DFT results

1. RuSi (Pm$\bar{3}$m), constant hydrostatic P = −2 GPa, tension ∥ [111], other σ$_{ij}$ relaxed, σ and ε referenced to the state under P alone: RPBE (remark: not checked against measurements; in r2SCAN an instability sets in before the peak) ideal tensile strength (ITS, first local maximum in true stress) 17.5 GPa, engineering strain corresponding to the ideal tensile strength 30 %